Simulation summary

According to HSE06 on r2SCAN geometries, an O atom (bonded to 1 In and 2 Zn; 3.49 Å from the defect) at interstitial H (charge -1; as a hydroxyl; nearest metals Ga at 2.4 Å, In at 2.5 Å, In at 2.6 Å, In at 2.8 Å and Ga at 3.0 Å) in InGaZnO$_{4}$ (amorphous, low density, 4.75 g/cm³) (remark: such values missed their lab check; a learned potential made the glass; it may ionize in a larger cell; metals trap two of the electrons, and in HSE06 such forms are almost never as stable as charge +1) has a quadrupole coupling C_Q of ¹⁷O of 5.88 MHz.
According to HSE06 on r2SCAN geometries, an O atom (bonded to 1 In, 1 Ga and 1 Zn; 3.91 Å from the defect) at interstitial H (charge -1; as a hydroxyl; nearest metals Ga at 2.5 Å, Zn at 2.5 Å, Ga at 2.6 Å, In at 3.0 Å and Zn at 3.4 Å) in amorphous multicomponent oxide with In, Ga and Zn cations in a mole ratio of 1:3:2 (remark: such values missed their lab check; a learned potential made the glass; metals trap two of the electrons, and in HSE06 such forms are almost never as stable as charge +1) has a quadrupole coupling C_Q of ¹⁷O of 5.28 MHz.
At the HSE06 on r2SCAN geometries level, an O atom (bonded to 3 In and 1 Ga; 3.33 Å from the defect) at interstitial H (charge +1; as a hydroxyl; nearest metals Ga at 2.5 Å, In at 2.6 Å, In at 2.6 Å, Zn at 2.8 Å and In at 2.9 Å) in amorphous multicomponent oxide with In, Ga and Zn cations in a mole ratio of 2:1:1 (remark: such values missed their lab check; a learned potential made the glass; the sign means little, as η is near 1) shows a quadrupole coupling C_Q of ¹⁷O of 2.23 MHz.